Simulation summary

r2SCAN+D3(BJ) gives Li4BaBi2 (10-10) (R-3m) (thickness t = 5.6 Å) (remark: doubtful: the cells may differ in a second way, such as a distortion that only some of them made, so their differences needn't come from the stated change) an EA of 2.40 eV. PBEsol gives ScCuOS (11-20) (R-3m) (thickness t = 3.6 Å) an EA of 3.69 eV. optB88-vdW gives a 2D form of InBiS (C2/m) (1 monolayer) an EA of 3.73 eV. PBEsol gives Hg3S2Te (010) (Cc) (thickness t = 13.0 Å) an EA of 4.84 eV. PBEsol gives a 2D form of Pt2S3Se an EA of 4.53 eV. HSE12 predicts that AgBO2 (001) (C2/c) (thickness t = 3.8 Å) has an EA of 2.72 eV. HSE06 predicts that Sr2Sb2Te (100) (I4/mmm) (thickness t = 4.3 Å) has an EA of 3.02 eV. rev-vdW-DF2 gives a 2D form of InSiTe3 (P-31m) (2 layers thick) an EA of 4.76 eV. PBEsol gives CsK2Br3 (010) (Immm) (thickness t = 3.4 Å) an EA of 1.44 eV. LDA gives Ba2Si3O8 (001) (P2_1/c) (thickness t = 13.9 Å) an EA of 2.35 eV. PBEsol+U gives CoVO4 (001) (C2/m) (thickness t = 17.8 Å) an EA of 5.26 eV. HSE06 predicts that Mg2CdHgTe4 (11-20) (P3m1) (thickness t = 4.6 Å) has an EA of 3.06 eV. r2SCAN+D3(BJ) predicts that Ca2NCl (11-20) (P6_3/mmc) (thickness t = 5.4 Å) (remark: doubtful: the result may owe much to the strain of another method's geometry) has an EA of 1.90 eV. vdW-DF-C09 predicts that the (11-20) surface of KOsF6 (R-3) (7.5 Å film) has an EA of 5.99 eV. GAM gives the (110) surface of Pb4SnTe5 (I4/mmm) (9.6 Å film) an EA of 3.57 eV. r2SCAN predicts that CaZnAs (010) (C2/m) (thickness t = 12.6 Å) has an EA of 2.73 eV. PBEsol+D3(BJ) predicts that a (11-20) film of In4P3As (about 10 Å thick ({110} on the underlying cubic axes), with Sb for the outermost As) has an EA of 4.04 eV. HSE06 gives the (100) surface of AgPS (Pnma) (5.9 Å film) an EA of 4.36 eV. LDA predicts that a sheet of ScSiSe3 (R-3) (2 layers) has an EA of 5.13 eV. HSE06 predicts that Al6P5Sb (100) (C2) (thickness t = 17.7 Å) has an EA of 4.30 eV. r2SCAN+D3(BJ) predicts that Sc2S3 (001) (Fddd) (thickness t = 10.9 Å) has an EA of 4.03 eV. HISS predicts that a slab model of the (110) surface of RbK4F5 (parent-cubic {321} orientation, with a thickness of about 11 Å) has an EA of 0.72 eV. PBEsol+D3(BJ) gives CdSnAsSb (010) (Cc) (thickness t = 17.9 Å) an EA of 4.44 eV. HSE06 gives PtSiS (100) (Pca2_1) (thickness t = 5.8 Å) an EA of 4.04 eV. PBEsol predicts that HgP2 (100) (Pna2_1) (thickness t = 14.7 Å) has an EA of 3.62 eV. TASK gives the (100) surface of CaGa2SiN4 (I-42m) (7.4 Å film) an EA of 4.02 eV. LDA gives Pb2Cd2SnSe5 (11-20) (R-3m) (thickness t = 8.4 Å) an EA of 3.89 eV. rev-vdW-DF2 predicts that a 2D form of Mo5S7SeTe2 (Cm) (2 layers thick) (remark: doubtful) has an EA of 4.26 eV. HSE06 gives Ga3Al2N2P3 (100) (I-4m2) (thickness t = 5.4 Å) an EA of 4.60 eV. HISS predicts that CdZnSSe (100) (Pmn2_1) (thickness t = 4.0 Å) has an EA of 3.17 eV. HSE06 predicts that an arsenic dopant on a carbon site (As_{C}) in a sheet of CoC4N2H4Cl2 (1/8 substitution) (remark: doubtful: the cell isn't fully relaxed) has an EA of 3.78 eV. PBEsol gives the (001) surface of Ca2BiF (P21/c) (3.4 Å film) an EA of 2.69 eV.